an O vacancy near the interface of amorphous SiO2 on β-Ga2O3(-201), 3.7 Å into the β-Ga2O3 from interface 1, at a site bonded to 3 Ga by HSE06 (remark: one site in one model; shallow levels aren't counted; a nearby site is lower; a lower state of another sort isn't counted) => thermodynamically stable charge state with Fermi level at the valence band edge of β-Ga2O3 2 e, preferred charge state for Fermi level at CBM (β-Ga2O3) 0.00 e